Within r²SCAN, an As atom occupying a Si lattice site (As_Si) (4-fold site) in Rh4TiLa2Si3 [C222, no. 21] (substitution level 1/9) is found to have a lattice parameter a of 5.888 Å, a b lattice parameter of 5.886 Å, a c of 10.36 Å, an average distance from the dopant site to its 4 nearest neighbors of 2.565 Å and a per-atom volume change ΔV/V0 of 0.300 %.
TiHfPb2O6 [Cm, no. 8] was studied in r²SCAN, where its lattice parameter a equals 5.930 Å, its b lattice parameter equals 5.773 Å and its c equals 7.950 Å.
Within r²SCAN, Pb substituting for Bi (site 1 of 2) in CaBi2RuO6 [R3] (1 in 6) is found to have a lattice parameter a of 5.823 Å, a c of 14.31 Å, an average distance from the dopant site to its 6 nearest neighbors of 2.561 Å and a per-atom volume change ΔV/V0 of -0.149 %.
Ga substituting for Mg in karrooite (MgTi2O5) [Cmcm] (1 in 6) was studied in r²SCAN, where its lattice parameter a equals 3.727 Å, its b lattice parameter equals 9.718 Å, its c equals 10.04 Å, its average distance from the dopant site to its 6 nearest neighbors equals 2.030 Å and its per-atom volume change ΔV/V0 equals 0.100 %.